r²SCAN+D3(BJ) run on HfPt2Se3Te3 (Cm, #8) finished: ΔE_f = -0.7 eV per atom
PET-OMat-S (machine-learned potential) run on TiNi2Si6 (P-3m1, #164) finished: ΔE_f = -0.3 eV per atom
HSE06 run on Fe3RuZn12 (Amm2, #38) (remark: not the ground state; doubtful: it includes the strain energy of another functional's geometry) finished: ΔE_f = 0.0 eV per atom
GGA-PBEsol run on TaPd9Ga2 (I4/mmm, #139) finished: ΔE_f = -0.5 eV per atom
LDA run on SrAl2Te4 (P4/nbm) (remark: doubtful: it includes the strain energy of another functional's geometry) finished: ΔE_f = -0.9 eV per atom
MACE-MPA-0 (machine-learned potential) run on Ca3MgS2O2 (Cmmm, #65) finished: ΔE_f = -2.2 eV per atom
optB88-vdW run on MoReS3Se (Cm, #8) (remark: doubtful: it includes the strain energy of another functional's geometry) finished: ΔE_f = -0.7 eV per atom
MACE-MPA-0 (machine-learned potential) run on L12 PdCu3 (Pm-3m, #221) finished: ΔE_f = -0.1 eV per atom
vdW-DF-C09 run on Mg3PtGa3Ge2 (P-62m) (remark: doubtful: it includes the strain energy of another functional's geometry) finished: ΔE_f = -0.4 eV per atom
BLYP run on Y4Ir7Ge6 (Im-3m, #229) finished: ΔE_f = -0.8 eV per atom
PBEsol+D3(BJ) run on Cs2As2P (Fmmm, #69) finished: ΔE_f = -0.5 eV per atom
PET-OMAD-S (machine-learned potential) run on MgCdS2 (Pna2_1, #33) finished: ΔE_f = -1.0 eV per atom
WC run on Zr3Ti3CoSe2 (P-62m, #189) finished: ΔE_f = -0.8 eV per atom
LDA run on Na2TaNbO6 (R3, #146) finished: ΔE_f = -2.9 eV per atom
LDA run on YInGa2Al2N6 (C2, #5) finished: ΔE_f = -1.1 eV per atom
LDA run on Hf2FePtSb2 (I-42d, #122) finished: ΔE_f = -0.8 eV per atom
MACE-MPA-0 (machine-learned potential) run on Sc4In3AlN8 (R3m, #160) finished: ΔE_f = -1.0 eV per atom
TM run on Cd3Zn4Te7 (R3m, #160) (remark: doubtful: it includes the strain energy of another functional's geometry) finished: ΔE_f = -0.3 eV per atom
GGA-PBEsol run on Sn3GeO8 (Immm, #71) finished: ΔE_f = -1.7 eV per atom
GGA-PBEsol run on Pd7AlGe2 (I4/mmm) finished: ΔE_f = -0.6 eV per atom
SG4 run on spinel TiS2 finished: ΔE_f = -1.3 eV per atom; vs experiment: TiS2 (P-3m1): formation enthalpy = -407.1 kJ/mol (298 K)
LDA run on U2Ir2Sn (P4/mbm, #127) (remark: doubtful: it includes the strain energy of another functional's geometry) finished: ΔE_f = -0.4 eV per atom
r²SCAN run on RhPdGa (I4mm, #107) finished: ΔE_f = -0.5 eV per atom
HSE06 run on Mn4FeAl5 (P4/mmm) (remark: doubtful: it includes the strain energy of another functional's geometry) finished: ΔE_f = 0.0 eV per atom
r²SCAN run on EuPtGe (P2_13, #198) finished: ΔE_f = -1.0 eV per atom
N12 run on Zr6CO2 (P-31m, #162) (remark: doubtful: it includes the strain energy of another functional's geometry) finished: ΔE_f = -1.4 eV per atom
PET-OMAD-S (machine-learned potential) run on Sr3PbTe4 (P4/mmm, #123) finished: ΔE_f = -1.4 eV per atom
r²SCAN run on LaCoPdSb2 (P4/nmm, #129) finished: ΔE_f = -0.8 eV per atom
PET-OMat-S (machine-learned potential) run on MgAu2AgAl2 (P-3m1, #164) finished: ΔE_f = -0.4 eV per atom
MACE-MPA-0 (machine-learned potential) run on Sr2AuAsO6 (C2/m, #12) finished: ΔE_f = -1.8 eV per atom
rev-vdW-DF2 run on Mo3B4 (Immm) (remark: doubtful: it includes the strain energy of another functional's geometry) finished: ΔE_f = -0.4 eV per atom
HSE06+D3(BJ) run on Bi2In2Te3S3 (Pm, #6) finished: ΔE_f = -0.4 eV per atom